Simulation summary

HSE06 predicts that KBa₂AsO in P4/mmm, #123 has a calculated E_gap of 1.00 eV.